Calculated properties

amorphous InGaZnO4 of low density (4.75 g/cm³), O vacancy holding one H (charge 0; as H on metal; the missing O was bonded to 1 Ga and 3 Zn; nearest metals Ga at 1.6 Å, Zn at 1.8 Å, Zn at 2.2 Å, Zn at 3.7 Å and Zn at 3.8 Å)
functional: hybrid DFT (HSE06)
remark: not checked against measurements; a learned potential made the glass
energy relative to the mean of the two neighbouring charge states (positive if this form is never stable): 0.73 eV